Simulation summary

| Crystal | Symmetry | Case | Method | Volumetric mass density [g/cc] | Mean nearest-neighbour distance [Å] |
|---|---|---|---|---|---|
| VSnPtSe6 | Cm | spins alternating (001) planes | rVV10 | 6.606 | 2.577 |